Computed values

* orthorhombic CuGeO3 (space group #51): an independent-particle absorption spectrum (r²SCAN+U+rVV10) theoretical maximum solar cell efficiency for a film 30 nm thick 1.8 %